{"formula": "lutetium titanium nitride (LuTi2N)", "sg": "Cmmm", "xc": "r²SCAN, harmonic", "lowest optical phonon at Γ (negative if imaginary) by r2SCAN [cm⁻¹]": 150, "highest phonon at Γ without the LO shift by r2SCAN [cm⁻¹]": 567, "lowest phonon among the waves that double the cell (negative if imaginary) by r2SCAN [cm⁻¹]": 67, "most imaginary phonon (negative, or 0 if there is none) by r2SCAN [cm⁻¹]": 0, "top of the phonon spectrum by r2SCAN [cm⁻¹]": 572, "mean phonon frequency by r2SCAN [cm⁻¹]": 267}
{"formula": "SrPd2Zn3", "sg": "P6/mmm", "xc": "r2SCAN", "density [g/cm³]": 7.50, "cohesive energy [eV/atom]": 2.96, "states at Fermi level [per eV per atom]": 0.419}